First-principles data

Within PET-OMAD-S (machine-learned potential), the tantalum vanadium nitride TaVN2 (P-6m2) (+2% biaxial strain in (0001), no Poisson relaxation) (remark: without LO-TO splitting) is found to have a highest-frequency Γ mode without LO–TO splitting of 618 1/cm.
Within SevenNet-l3i5 (machine-learned potential), the platinum nickel silicide Pt3NiSi4 (Pmc2_1) (under biaxial strain of -1.5% in the (001) plane) is found to have a strain energy E_s of 3.958 meV per atom and a direction-averaged in-plane stress σ_ip (positive for tension) of -2.862 GPa.
Within Vashishta (force field), orthorhombic tridymite (silica) (C222_1) (under biaxial strain of -0.8% in the (100) plane) is found to have a strain energy E_s of 0.406 meV per atom and a direction-averaged in-plane stress σ_ip (positive for tension) of -0.560 GPa.
Within AM05, intermetallic Ta4Co7Cu (C2/m) (under biaxial strain of -1% in the (100) plane) is found to have an atomic volume of 12 Å³ per atom.